DFT results

body-centered tetragonal NbO2 (I4_1/a, No. 88) (element: Li) was studied in DFT (r2SCAN), where its average binding energy of interstitial Li equals 0.83 eV, its average open-circuit voltage (OCV) for Li insertion equals 0.83 V, its volumetric swelling on lithium uptake equals 2.7 %, its inserted Li per f.u. equals 0.25 and its energy above competing phases after full Li insertion equals 97 meV/atom.

V4O5 (I4/m, No. 87) (element: Li) was studied in DFT (r2SCAN), where its average binding energy of interstitial Li equals 1.43 eV, its average open-circuit voltage (OCV) for Li insertion equals 1.43 V, its volumetric swelling on lithium uptake equals 3.8 %, its energy above competing phases after full Li insertion equals 9 meV/atom and its maximum strain on full Li insertion equals 1.9 %.

LiV2O4 (Fd-3m) (element: Li) was studied in DFT (r2SCAN), where its average binding energy of interstitial Li equals 2.06 eV, its average open-circuit voltage (OCV) for Li insertion equals 2.06 V, its volumetric swelling on lithium uptake equals 0.5 %, its energy above competing phases after full Li insertion equals 38 meV/atom and its maximum strain on full Li insertion equals 0.20 %.

V2O5 (P4/n, No. 85) (element: Li) was studied in DFT (r2SCAN), where its average binding energy of interstitial Li equals 3.52 eV, its average open-circuit voltage (OCV) for Li insertion equals 3.52 V, its volumetric swelling on lithium uptake equals 8.0 %, its inserted Li per f.u. equals 0.5 and its energy above competing phases after full Li insertion equals 20 meV/atom.